First-principles data

Sn2PtS6 (R-3)
functional: r2SCAN+D3(BJ)
volume: 21.7 Å³ per atom

TaPt9Ga2 (P4/mmm)
functional: r²SCAN
lattice constant a: 3.940 Å
lattice constant c: 11.75 Å

Hf2Mn3Ge4 (Fmmm)
functional: MACE-MPA-0 (machine-learned potential)
volume: 15.4 Å³ per atom

UAl3 (111) (Pm-3m), 9.7 Å film
functional: PBEsol+SOC
remark: not the ground state; doubtful
work function: 3.69 eV

Ta5Mo2 (R-3m)
functional: PET-MAD-S 1.6 (machine-learned potential)
volume: 17.4 Å³ per atom

Ge3Si2C (P3m1), (11-20) surface, 3.7 Å film
functional: r²SCAN
calculated smallest direct gap: 0.938 eV

ordered LiBa0.5Ca0.5P (11-20) (P-3m1), 11.0 Å film
functional: sX-LDA
electron affinity: 2.43 eV

ordered In0.625Ga0.375Se0.5S0.5 (P1), V_{Se}[0] defect (site 4 of 4), 32-atom cell, from the pure elements
functional: r2SCAN+D3(BJ)-ATM
formation energy: 2.31 eV